First-principles data

Ag4ICl3 (space group Pm-3m) was studied in r2SCAN, where its effective mass of electrons equals 0.26 mₑ. strontium selenogallate (SrGa2Se4) (space group I422) was studied in LDA, where its effective mass of electrons equals 0.33 mₑ.